DFT results

CrFe2I6 (space group C2/m); rVV10; formation energy: -0.49 eV atom⁻¹